Computed values

Ag6Pd3Mn2 (C2/m) | r2SCAN meta-GGA | volume 16.2 Å³ per atom
InSb2Se (P-1) | DFT (PBEsol) | volume 30.7 Å³ per atom
Na5HCl4 (I4/mmm) | DFT (PBEsol) | volume 20.9 Å³ per atom
SnPt2SrAs (P21/m) | PET-OMAD-S (machine-learned potential) | volume 21.0 Å³ per atom